Computed values

Within r²SCAN, Li2CuO3 (C2/m, no. 12) is found to have a volume of 8.3 Å³ per atom. Within r2SCAN+rVV10, MoOI3 (P4_2/mnm, no. 136) is found to have a volume of 29.1 Å³ per atom.